First-principles data

monoclinic Cd3Nb2O8 (C2/m, #12); mTASK (remark: doubtful); electron effective mass 2.10 m_e
rhombohedral AsGa3In2P4 (R3m, #160); DFT (PBEsol) (remark: doubtful: the gap is so narrow that the bands may be inverted); electron effective mass 0.06 m_e
Li2InAlSe4 (I-4); vdW-DF3-opt2; electron effective mass 0.25 m_e
tetragonal Cd4HgSeTe4 (I-4m2, #119); r2SCAN meta-GGA; electron effective mass 0.06 m_e
monoclinic Ca3GeO8SiSr (C2, #5); r2SCAN+D3(BJ); electron effective mass 0.45 m_e
monoclinic AsBeGeP (Cc, #9); MS-PBEl; electron effective mass 0.34 m_e
monoclinic GeSSnTe (Cm, #8); r2SCAN meta-GGA; electron effective mass 0.18 m_e
Zn2Mg2SeTe3 (R3m); r2SCAN meta-GGA; electron effective mass 0.15 m_e
tetragonal AsF5K2O (I4mm, #107); r2SCAN+D4; electron effective mass 0.80 m_e
rhombohedral BrCl2Rb (R-3m, #166); DFT (PBEsol); electron effective mass 0.97 m_e
monoclinic Ag3Cs2H5 (C2/m, #12); optB88-vdW; electron effective mass 0.96 m_e
MgCd2BeTe4 (Pm); DFT-LDA; electron effective mass 0.10 m_e
orthorhombic Cd3HgS2Se2 (Pmm2, #25); BLYP (remark: doubtful: the gap is so narrow that the bands may be inverted); electron effective mass 0.03 m_e
K3In2I5 (C2/m); r2SCAN meta-GGA; electron effective mass 0.60 m_e
orthorhombic CaO2S (Aea2, #41); DFT (PBEsol); electron effective mass 2.79 m_e
rhombohedral Ag2Cl6GeSn (R3, #146); DFT (PBEsol); electron effective mass 0.90 m_e